Calculated properties

Calculations on As on N's site next to B on Ga's site in wurtzite GaN in P63mc (charge +1, spin 1/2, about Cs symmetry, nucleus: Ga with 3 N at 1.92 to 1.93 Å and 1 As at 2.31 Å, 2.31 Å from the atom with the most spin) with DD-PBE0 on HSE06 geometries yield a nuclear quadrupole coupling constant (NQCC) of gallium-69 of 17.7 MHz and a spin density integrated over the atom's Voronoi cell of 0.013 electrons.